[r2SCAN+U+rVV10] MnTcI6 (manganese technetium iodide) in P-31m, trigonal: cell volume per atom = 36 A^3/atom